Hf2TiSiO8 (Cmm2) / DFT-LDA (remark: doubtful) / CBM effective mass: 1.30 m0
GeS2 (I-42d), +2% biaxial strain in the (100) plane / PBEsol+D3(BJ) / CBM effective mass: 0.61 m0
triclinic BiZnAsO5 (P-1) / GGA-PBEsol / CBM effective mass: 1.03 m0
orthorhombic HfScNO2 (I212121), (001) plane strained biaxially by -1% / HSE / CBM effective mass: 0.56 m0
ZrO2 (Pca21), +1.5% shear strain between [010] and [100] / HSE (remark: doubtful) / CBM effective mass: 1.87 m0
rhombohedral RhKSe2 (R-3m), -2% [0001] uniaxial strain / r²SCAN / CBM effective mass: 0.34 m0
tetragonal Zn4PbSe5 (I-4m2) / GGA-PBEsol / CBM effective mass: 0.40 m0
trigonal HgMg5S4Se2 (P3m1), under biaxial strain of -4.5% in the (11-20) plane, other dimensions fixed / DFT-LDA / CBM effective mass: 0.21 m0
triclinic C4H20Cl6Ir2O6 (P-1) / rVV10 (remark: doubtful) / CBM effective mass: 3.51 m0
rhombohedral WS2, strained +3% in shear between [1-100] and [11-20] / HSE06+D3 (remark: doubtful) / CBM effective mass: 0.54 m0
monoclinic C10H8N2 (P21/c), pressure: 1.5 GPa / rVV10 / CBM effective mass: 3.88 m0
trigonal Mo2ZrO8 (P-3m1), +2% [1-100] uniaxial strain / GLLB-SC / CBM effective mass: 1.08 m0